According to r2SCAN meta-GGA, chalcopyrite magnesium silicon phosphide (at 600 K) has a κ_lat (a axis) of 12 W m⁻¹ K⁻¹, a lattice thermal conductivity along the b axis of 12 W m⁻¹ K⁻¹ and a lattice thermal conductivity κ_l in the c direction of 12 W m⁻¹ K⁻¹.

At the r2SCAN meta-GGA level, Tm2CuB4O10 (space group P21/c) (at 300 K) shows a median phonon mean free path for heat conduction of 74 nm, a median v_g of heat-carrying phonons of 3.5 km s⁻¹ and a median τ of heat-carrying phonons of 23 ps.